Simulation summary

* orthorhombic Sn₃ZnO₄ (space group Pmm2): PBEsol hole effective mass (harmonic mean over directions) 0.561 m_0
* orthorhombic Cu₂WS₂Se₂ (space group Cmm2), sheet, 1 layer: optB88-vdW hole effective mass (harmonic mean over directions) 0.519 m_0
* orthorhombic Cd₃ZnSe₂Te₂ (space group Cmm2): PBE+D4 hole effective mass (harmonic mean over directions) 0.146 m_0
* 2H-tungsten telluride (space group P6₃/mmc): LDA (VWN) hole effective mass (harmonic mean over directions) 0.478 m_0
* Mo₄Se₃STe₄, sheet: PBE (remark: doubtful) hole effective mass (harmonic mean over directions) 6.914 m_0
* monoclinic YScGaAl₃N₆ (space group C2): PBE hole effective mass (harmonic mean over directions) 0.491 m_0, enthalpy of mixing ΔH_mix from the C2/m end members ScGa₂Al₃N₆ and Y₂ScAl₃N₆ 8.475 meV atom⁻¹, Γ-point frequency of the computational cell's topmost phonon branch 684.2 1/cm
* Ca4Hf3ZrS12 (space group Pm): r²SCAN hole effective mass (harmonic mean over directions) 0.649 m_0
* monoclinic Ge₂SSe (space group P2₁/m), sheet, 2 layers: LDA hole effective mass (harmonic mean over directions) 0.311 m_0
* BaSr3F8 (space group Pm-3m): LDA hole effective mass (harmonic mean over directions) 2.589 m_0, arithmetic mean of the Voigt and Reuss shear moduli 36.01 GPa, E_VRH 94.70 GPa, Γ-point frequency of the computational cell's topmost phonon branch 373.3 1/cm, Hill-averaged Poisson ratio 0.315, aggregate compressional wave velocity VP 5.291 km s⁻¹
* trigonal Hf₃Se₅S (space group P31m): LDA hole effective mass (harmonic mean over directions) 0.300 m_0
* trigonal CsTlSnF₆ (space group P3m1): LDA (remark: doubtful) hole effective mass (harmonic mean over directions) 2.992 m_0
* tetragonal LuSiGeNbO₈ (space group I4̄m2): WC hole effective mass (harmonic mean over directions) 4.088 m_0
* monoclinic Zn₂InGa₃Te₈ (space group C2): PBEsol hole effective mass (harmonic mean over directions) 0.188 m_0, enthalpy of mixing ΔH_mix from the I4̄ end members ZnIn₂Te₄ and ZnGa₂Te₄ 2.593 meV atom⁻¹
* BiAsSb2Se3Te3 (space group Pm): r2SCAN+rVV10 hole effective mass (harmonic mean over directions) 0.159 m_0
* monoclinic MgBe₅B₄O₁₂ (space group P2/m): PBEsol hole effective mass (harmonic mean over directions) 1.808 m_0
* tetragonal B₃P₂As (space group I4̄m2): GFN1-xTB (tight binding) hole effective mass (harmonic mean over directions) 0.222 m_0
* monoclinic Ga₆AlInN₈ (space group Cm): LDA hole effective mass (harmonic mean over directions) 0.515 m_0
* monoclinic Mg₄Zn₄Te₅Se₃ (space group Pm): GLLB-SC hole effective mass (harmonic mean over directions) 0.433 m_0
* 2H-molybdenum ditelluride (space group P6₃/mmc), sheet, 1 layer: r²SCAN hole effective mass (harmonic mean over directions) 0.655 m_0
* orthorhombic Lu₂TaNbO₈ (space group Immm): PBEsol hole effective mass (harmonic mean over directions) 2.333 m_0
* orthorhombic YSc₂In₂N₅ (space group Imm2): LDA (remark: doubtful) hole effective mass (harmonic mean over directions) 0.470 m_0
* rhombohedral Al₈P₄Sb₃As (space group R3m): PBEsol hole effective mass (harmonic mean over directions) 0.233 m_0, enthalpy of mixing ΔH_mix from the R3m end members Al₂PAs and Al₂PSb 8.111 meV atom⁻¹
* tetragonal Sb₂O₂BrI (space group P4mm): RPBE+D3 (remark: doubtful) hole effective mass (harmonic mean over directions) 0.578 m_0
* monoclinic Sn₃SSe₅ (space group Cm): r2SCAN+rVV10 (remark: doubtful) hole effective mass (harmonic mean over directions) 0.454 m_0